Task: estimate the r²SCAN+D3(BJ) result for a nanosheet of 10H-PbI2 (thickness of 2 layers).
Answer: IP 6.60 eV

Q: What does DFT-PBE give for the (0 1 0) surface of anduoite (RuAs2) (12.3 Å thick film)?
A: The IP is 5.01 eV.

Task: estimate the rSCAN result for CaHgF4(1 0 0) in Cmmm (10.9 Å thick film).
Answer: IP 8.27 eV

Task: estimate the hybrid DFT (HSE06) result for a sheet of In2SeTe (remark: doubtful).
Answer: IP 5.89 eV

Task: estimate the DFT-PBEsol result for the (110) surface of chalcopyrite MgSiAs2 in I-42d (6.3 Å film).
Answer: IP 5.10 eV

Task: estimate the AM05 result for the (110) surface of YSc2N3 in I4/mmm (4.6 Å film).
Answer: IP 2.63 eV

Task: estimate the DFT-PBEsol result for CaCuP(11-20) in P6_3/mmc (6.0 Å thick film).
Answer: IP 4.15 eV

Task: estimate the DFT-PBEsol result for a sheet of GeAsSe.
Answer: IP 5.69 eV

Q: What does PBE0@PBE give for the (11-20) surface of BaCaF4 in R-3m (6.2 Å film)?
A: The IP is 8.44 eV.

Q: What does DFT-PBEsol give for In2GaSb3(11-20) in P3m1 (4.5 Å thick film)?
A: The IP is 4.84 eV.

Q: What does DFT-PBE give for ZnSiN2(11-20) in R3m (9.3 Å thick film)?
A: The IP is 5.40 eV.

Task: estimate the r²SCAN+rVV10 result for a sheet of WMoS2Se2 in Pm (1 layer) (remark: doubtful).
Answer: IP 6.12 eV

Q: What does PBE+D3(BJ) give for a nanosheet of BiSbTe3?
A: The IP is 5.21 eV.

Q: What does HSE06+D4 give for the (110) surface of SrCaSbI in P4/mmm (9.9 Å film)?
A: The IP is 3.83 eV.

Q: What does DFT-PBE give for the (11-20) surface of Cd2Be2S3Te in P3m1 (9.8 Å film)?
A: The IP is 5.13 eV.

Q: What does DFT-PBE give for the (001) surface of rutile HfO2 in P42/mnm (8.1 Å film)?
A: The IP is 5.22 eV.

Q: What does DFT-PBEsol give for a sheet of PbBrI in P3m1 (3 layers) (remark: doubtful)?
A: The IP is 5.98 eV.

Q: What does DFT-PBEsol give for Cd2ZnSeTe2(0 1 0) in Imm2 (4.3 Å thick film)?
A: The IP is 5.16 eV.

Task: estimate the RPBE result for a nanosheet of ordered GaTe0.25Se0.25S0.5 (remark: doubtful).
Answer: IP 5.18 eV

Task: estimate the rSCAN result for CsGeBr2Cl(0 1 0) in Cm (16.0 Å thick film).
Answer: IP 5.87 eV

Q: What does rev-vdW-DF2 give for tetragonal InTe(1 0 1) in I4/mcm (8.3 Å thick film)?
A: The IP is 4.59 eV.

Q: What does DFT-PBE give for a nanosheet of 2H-WSSe (1L) (remark: doubtful)?
A: The IP is 5.04 eV.

Q: What does WC give for a V_Se (q = 0) center (next to 3 Bi and 3 Sb) in a sheet of BiSbSe3 (35 atoms per supercell) (remark: doubtful)?
A: The IP is 5.41 eV.

Task: estimate the DFT-PBEsol result for LiMnPO4(1 0 0) in I-4 (12.1 Å thick film).
Answer: IP 5.50 eV